With r2SCAN+rVV10, we obtain for Ag(111) + 1.2 S/nm² (adsorbed on the bare surface) (in-plane supercell area: 0.86 nm2) a n$_{bb}$,broken per simulation cell of 0.

Calculations on a rearranged form of α-cristobalite SiO2(101) with NH2, after replacing 2.5 NH2 per nm² by F (1.63 nm² cell) with r2SCAN+rVV10 (remark: the surface is metastable, as it has a lower form) yield a n$_{bb}$,broken per simulation cell of 0.

Calculations on F-substituted GaN(0001) (1.0 N per nm² → 3 F each, F/Ga_top = 3/4) (in-plane supercell area: 1.05 nm2) with r2SCAN+rVV10 (remark: a rebuilt layer, which a real surface needn't reach; the polar slab has an unscreened field) yield a n$_{bb}$,broken per simulation cell of 1.

With r2SCAN+rVV10, we obtain for initially bare α-Al2O3(0001), after adsorbing 7.3 HF per nm² (1.37 nm² cell) (remark: a rebuilt layer, which a real surface needn't reach) a n$_{bb}$,broken per simulation cell of 12.